gas-phase reaction Ru(acac)2(CO)2 → Ru(acac)2(CO) + CO, acac: acetylacetonato by a collision-limit estimate on PBE0-D3(BJ) (remark: not checked against measurements) => log10 of the upper-bound first-order rate constant (s⁻¹) in the high-pressure limit at 200 °C -1.1, log10 of the upper-bound first-order rate constant (s⁻¹) in the high-pressure limit at 300 °C 2.3, log10 of the upper-bound first-order rate constant (s⁻¹) in the high-pressure limit at 400 °C 4.6
the gas-phase reaction InMe2(dmp) → InMe2 + dmp, dmp: 3-dimethylaminopropyl by a collision-limit estimate on PBE0-D3(BJ) (remark: not checked against measurements) => log10 of the upper-bound first-order rate constant (s⁻¹) in the high-pressure limit at 200 °C -12.1, log10 of the upper-bound first-order rate constant (s⁻¹) in the high-pressure limit at 300 °C -6.3, log10 of the upper-bound first-order rate constant (s⁻¹) in the high-pressure limit at 400 °C -2.3
the gas-phase reaction TiCl3(OiPr) → TiCl3 + OiPr by a collision-limit estimate on ωB97M-V//PBE0-D3(BJ) (remark: not checked against measurements; unsure, as CCSD(T) disagrees) => log10 of the upper-bound first-order rate constant (s⁻¹) in the high-pressure limit at 200 °C -23.1, log10 of the upper-bound first-order rate constant (s⁻¹) in the high-pressure limit at 300 °C -15.7, log10 of the upper-bound first-order rate constant (s⁻¹) in the high-pressure limit at 400 °C -10.5
gas-phase reaction Sn(NMe2)3 → Sn(NMe2)2 + NMe2 by a collision-limit estimate on r²SCAN-D4//PBE0-D3(BJ) (remark: not checked against measurements) => log10 of the upper-bound first-order rate constant (s⁻¹) in the high-pressure limit at 200 °C 9.7, log10 of the upper-bound first-order rate constant (s⁻¹) in the high-pressure limit at 300 °C 11.3, log10 of the upper-bound first-order rate constant (s⁻¹) in the high-pressure limit at 400 °C 12.5
gas-phase reaction Ru(tfac)3 → Ru(tfac)2 + tfac, tfac: trifluoroacetylacetonato by a collision-limit estimate on ωB97M(2)//PBE0-D3(BJ) (remark: not checked against measurements) => log10 of the upper-bound first-order rate constant (s⁻¹) in the high-pressure limit at 200 °C -17.3, log10 of the upper-bound first-order rate constant (s⁻¹) in the high-pressure limit at 300 °C -10.5, log10 of the upper-bound first-order rate constant (s⁻¹) in the high-pressure limit at 400 °C -5.7
gas-phase reaction GaF3(NMe3) → GaF3 + NMe3 by a collision-limit estimate on CCSD(T)//PBE0-D3(BJ) (remark: not checked against measurements) => log10 of the upper-bound first-order rate constant (s⁻¹) in the high-pressure limit at 200 °C -2.5, log10 of the upper-bound first-order rate constant (s⁻¹) in the high-pressure limit at 300 °C 1.1, log10 of the upper-bound first-order rate constant (s⁻¹) in the high-pressure limit at 400 °C 3.6
gas-phase reaction SiMe3(OPh) → SiMe3 + OPh by a collision-limit estimate on ωB97M(2)//PBE0-D3(BJ) (remark: not checked against measurements) => log10 of the upper-bound first-order rate constant (s⁻¹) in the high-pressure limit at 200 °C -27.9, log10 of the upper-bound first-order rate constant (s⁻¹) in the high-pressure limit at 300 °C -19.6, log10 of the upper-bound first-order rate constant (s⁻¹) in the high-pressure limit at 400 °C -13.7
the gas-phase reaction YI3 → YI2 + I by a collision-limit estimate on ωB97M(2)//PBE0-D3(BJ) (remark: not checked against measurements) => log10 of the upper-bound first-order rate constant (s⁻¹) in the high-pressure limit at 200 °C -23.8, log10 of the upper-bound first-order rate constant (s⁻¹) in the high-pressure limit at 300 °C -16.7, log10 of the upper-bound first-order rate constant (s⁻¹) in the high-pressure limit at 400 °C -11.6
gas-phase reaction Cr(CO)4 → Cr(CO)3 + CO by a collision-limit estimate on CCSD(T)//PBE0-D3(BJ) (remark: not checked against measurements; a ground state's spin is unsure) => log10 of the upper-bound first-order rate constant (s⁻¹) in the high-pressure limit at 200 °C -0.8, log10 of the upper-bound first-order rate constant (s⁻¹) in the high-pressure limit at 300 °C 2.8, log10 of the upper-bound first-order rate constant (s⁻¹) in the high-pressure limit at 400 °C 5.4
the gas-phase reaction SiH3(OtBu) → SiH2(OtBu) + H by a collision-limit estimate on ωB97M(2)//PBE0-D3(BJ) (remark: not checked against measurements) => log10 of the upper-bound first-order rate constant (s⁻¹) in the high-pressure limit at 200 °C -25.9, log10 of the upper-bound first-order rate constant (s⁻¹) in the high-pressure limit at 300 °C -18.4, log10 of the upper-bound first-order rate constant (s⁻¹) in the high-pressure limit at 400 °C -13.2
the gas-phase reaction BiBr3 → BiBr2 + Br by a collision-limit estimate on ωB97M-V//PBE0-D3(BJ) (remark: not checked against measurements) => log10 of the upper-bound first-order rate constant (s⁻¹) in the high-pressure limit at 200 °C -8.5, log10 of the upper-bound first-order rate constant (s⁻¹) in the high-pressure limit at 300 °C -4.0, log10 of the upper-bound first-order rate constant (s⁻¹) in the high-pressure limit at 400 °C -0.9
gas-phase reaction NHI2 → NI2 + H by a collision-limit estimate on PBE0-D3(BJ) (remark: not checked against measurements) => log10 of the upper-bound first-order rate constant (s⁻¹) in the high-pressure limit at 200 °C -21.3, log10 of the upper-bound first-order rate constant (s⁻¹) in the high-pressure limit at 300 °C -14.7, log10 of the upper-bound first-order rate constant (s⁻¹) in the high-pressure limit at 400 °C -10.0
gas-phase reaction ScCp2(vinyl) → ScCp2 + vinyl by a collision-limit estimate on ωB97M(2)//PBE0-D3(BJ) (remark: not checked against measurements) => log10 of the upper-bound first-order rate constant (s⁻¹) in the high-pressure limit at 200 °C -15.0, log10 of the upper-bound first-order rate constant (s⁻¹) in the high-pressure limit at 300 °C -9.0, log10 of the upper-bound first-order rate constant (s⁻¹) in the high-pressure limit at 400 °C -4.8
gas-phase reaction AlMe2Et → AlMeEt + Me by a collision-limit estimate on PBE0-D3(BJ) (remark: not checked against measurements) => log10 of the upper-bound first-order rate constant (s⁻¹) in the high-pressure limit at 200 °C -19.2, log10 of the upper-bound first-order rate constant (s⁻¹) in the high-pressure limit at 300 °C -12.8, log10 of the upper-bound first-order rate constant (s⁻¹) in the high-pressure limit at 400 °C -8.3
gas-phase reaction TeCl(OH) → TeCl + OH by a collision-limit estimate on r²SCAN-D4//PBE0-D3(BJ) (remark: not checked against measurements; spin-orbit coupling is treated only roughly) => log10 of the upper-bound first-order rate constant (s⁻¹) in the high-pressure limit at 200 °C -12.0, log10 of the upper-bound first-order rate constant (s⁻¹) in the high-pressure limit at 300 °C -7.0, log10 of the upper-bound first-order rate constant (s⁻¹) in the high-pressure limit at 400 °C -3.5
the gas-phase reaction BMe2(CF3) → BMe2 + CF3 by a collision-limit estimate on ωB97M(2)//PBE0-D3(BJ) (remark: not checked against measurements) => log10 of the upper-bound first-order rate constant (s⁻¹) in the high-pressure limit at 200 °C -30.4, log10 of the upper-bound first-order rate constant (s⁻¹) in the high-pressure limit at 300 °C -21.7, log10 of the upper-bound first-order rate constant (s⁻¹) in the high-pressure limit at 400 °C -15.7
gas-phase reaction [Ag(Me-amd)]2 → 2 Ag(Me-amd), Me-amd: N,N'-dimethylacetamidinato by a collision-limit estimate on r²SCAN-D4//PBE0-D3(BJ) (remark: not checked against measurements) => log10 of the upper-bound first-order rate constant (s⁻¹) in the high-pressure limit at 200 °C -14.6, log10 of the upper-bound first-order rate constant (s⁻¹) in the high-pressure limit at 300 °C -8.3, log10 of the upper-bound first-order rate constant (s⁻¹) in the high-pressure limit at 400 °C -4.0
gas-phase reaction AlMe3(NMe3) → AlMe3 + NMe3 by a collision-limit estimate on r²SCAN-D4//PBE0-D3(BJ) (remark: not checked against measurements) => log10 of the upper-bound first-order rate constant (s⁻¹) in the high-pressure limit at 200 °C 6.3, log10 of the upper-bound first-order rate constant (s⁻¹) in the high-pressure limit at 300 °C 8.4, log10 of the upper-bound first-order rate constant (s⁻¹) in the high-pressure limit at 400 °C 9.8
gas-phase reaction HfPh(OMe)3 → Hf(OMe)3 + Ph by a collision-limit estimate on PBE0-D3(BJ) (remark: not checked against measurements) => log10 of the upper-bound first-order rate constant (s⁻¹) in the high-pressure limit at 200 °C -18.4, log10 of the upper-bound first-order rate constant (s⁻¹) in the high-pressure limit at 300 °C -11.6, log10 of the upper-bound first-order rate constant (s⁻¹) in the high-pressure limit at 400 °C -6.8
gas-phase reaction Ir(allyl)(C2H4)2 → Ir(allyl)(C2H4) + C2H4 by a collision-limit estimate on r²SCAN-D4//PBE0-D3(BJ) (remark: not checked against measurements) => log10 of the upper-bound first-order rate constant (s⁻¹) in the high-pressure limit at 200 °C 1.4, log10 of the upper-bound first-order rate constant (s⁻¹) in the high-pressure limit at 300 °C 4.4, log10 of the upper-bound first-order rate constant (s⁻¹) in the high-pressure limit at 400 °C 6.5
gas-phase reaction TaBr4 → TaBr3 + Br by a collision-limit estimate on CCSD(T)//PBE0-D3(BJ) (remark: not checked against measurements; a ground state's spin is unsure) => log10 of the upper-bound first-order rate constant (s⁻¹) in the high-pressure limit at 200 °C -23.1, log10 of the upper-bound first-order rate constant (s⁻¹) in the high-pressure limit at 300 °C -16.0, log10 of the upper-bound first-order rate constant (s⁻¹) in the high-pressure limit at 400 °C -11.0
the gas-phase reaction TaCpCl4 → TaCpCl3 + Cl by a collision-limit estimate on r²SCAN-D4//PBE0-D3(BJ) (remark: not checked against measurements) => log10 of the upper-bound first-order rate constant (s⁻¹) in the high-pressure limit at 200 °C -18.0, log10 of the upper-bound first-order rate constant (s⁻¹) in the high-pressure limit at 300 °C -11.7, log10 of the upper-bound first-order rate constant (s⁻¹) in the high-pressure limit at 400 °C -7.2
the gas-phase reaction SnMe3(CH2Ph) → SnMe3 + CH2Ph by a collision-limit estimate on CCSD(T)//PBE0-D3(BJ) (remark: not checked against measurements) => log10 of the upper-bound first-order rate constant (s⁻¹) in the high-pressure limit at 200 °C -8.4, log10 of the upper-bound first-order rate constant (s⁻¹) in the high-pressure limit at 300 °C -3.5, log10 of the upper-bound first-order rate constant (s⁻¹) in the high-pressure limit at 400 °C -0.1
gas-phase reaction B(NHMe)3 → B(NHMe)2 + NHMe by a collision-limit estimate on PBE0-D3(BJ) (remark: not checked against measurements) => log10 of the upper-bound first-order rate constant (s⁻¹) in the high-pressure limit at 200 °C -32.3, log10 of the upper-bound first-order rate constant (s⁻¹) in the high-pressure limit at 300 °C -23.2, log10 of the upper-bound first-order rate constant (s⁻¹) in the high-pressure limit at 400 °C -16.8
gas-phase reaction As(NEt2)3 → As(NEt2)2 + NEt2 by a collision-limit estimate on CCSD(T)//PBE0-D3(BJ) (remark: not checked against measurements) => log10 of the upper-bound first-order rate constant (s⁻¹) in the high-pressure limit at 200 °C -4.8, log10 of the upper-bound first-order rate constant (s⁻¹) in the high-pressure limit at 300 °C -0.3, log10 of the upper-bound first-order rate constant (s⁻¹) in the high-pressure limit at 400 °C 2.8
gas-phase reaction [MoCl4]2 → 2 MoCl4 by a collision-limit estimate on ωB97M-V//PBE0-D3(BJ) (remark: not checked against measurements; a ground state's spin is unsure) => log10 of the upper-bound first-order rate constant (s⁻¹) in the high-pressure limit at 200 °C 12.8
the gas-phase reaction GaH(NMe2)2 → GaH(NMe2) + NMe2 by a collision-limit estimate on ωB97M-V//PBE0-D3(BJ) (remark: not checked against measurements) => log10 of the upper-bound first-order rate constant (s⁻¹) in the high-pressure limit at 200 °C -14.6, log10 of the upper-bound first-order rate constant (s⁻¹) in the high-pressure limit at 300 °C -8.6, log10 of the upper-bound first-order rate constant (s⁻¹) in the high-pressure limit at 400 °C -4.4
the gas-phase reaction MoCl4(NMe2) → MoCl4 + NMe2 by a collision-limit estimate on ωB97M(2)//PBE0-D3(BJ) (remark: not checked against measurements) => log10 of the upper-bound first-order rate constant (s⁻¹) in the high-pressure limit at 200 °C -2.8, log10 of the upper-bound first-order rate constant (s⁻¹) in the high-pressure limit at 300 °C 0.9, log10 of the upper-bound first-order rate constant (s⁻¹) in the high-pressure limit at 400 °C 3.4
gas-phase reaction Ru(CO)3 → Ru(CO)2 + CO by a collision-limit estimate on r²SCAN-D4//PBE0-D3(BJ) (remark: not checked against measurements; a ground state's spin is unsure) => log10 of the upper-bound first-order rate constant (s⁻¹) in the high-pressure limit at 200 °C -3.1, log10 of the upper-bound first-order rate constant (s⁻¹) in the high-pressure limit at 300 °C 0.5, log10 of the upper-bound first-order rate constant (s⁻¹) in the high-pressure limit at 400 °C 3.0
gas-phase reaction TiCl4(thf) → TiCl4 + THF, thf: tetrahydrofuran by a collision-limit estimate on PBE0-D3(BJ) (remark: not checked against measurements; at the collision or kT/h limit) => log10 of the upper-bound first-order rate constant (s⁻¹) in the high-pressure limit at 300 °C 13.1
gas-phase reaction PMe2(OSiMe3) → PMe2 + OSiMe3 by a collision-limit estimate on CCSD(T)//PBE0-D3(BJ) (remark: not checked against measurements) => log10 of the upper-bound first-order rate constant (s⁻¹) in the high-pressure limit at 200 °C -26.8, log10 of the upper-bound first-order rate constant (s⁻¹) in the high-pressure limit at 300 °C -18.7, log10 of the upper-bound first-order rate constant (s⁻¹) in the high-pressure limit at 400 °C -13.0
the gas-phase reaction NbFCl4 → NbCl4 + F by a collision-limit estimate on CCSD(T)//PBE0-D3(BJ) (remark: not checked against measurements) => log10 of the upper-bound first-order rate constant (s⁻¹) in the high-pressure limit at 200 °C -30.5, log10 of the upper-bound first-order rate constant (s⁻¹) in the high-pressure limit at 300 °C -22.2, log10 of the upper-bound first-order rate constant (s⁻¹) in the high-pressure limit at 400 °C -16.3